First-principles data

Compound	Symmetry	Theory	Result
mercury cobalt bromide Hg2CoBr6	C2/c	r2SCAN+U+rVV10	sizes of spin moments (with spin-orbit coupling, Co) 2.60 μB
cesium bismuth manganese chloride CsBiMnCl6	P312	r2SCAN+U+rVV10	sizes of spin moments (with spin-orbit coupling, Mn) 4.50 μB; net spin moment (with spin-orbit coupling) 5.00 μB per formula unit
intermetallic La3Cu2Sn3	Cmcm	r2SCAN	sizes of spin moments (with spin-orbit coupling, La) 0.12 μB
thallium indium neptunium iodide Tl2InNpI6	R3	r2SCAN+rVV10	sizes of spin moments (with spin-orbit coupling, Np) 3.71 μB; net spin moment (with spin-orbit coupling) 3.88 μB per formula unit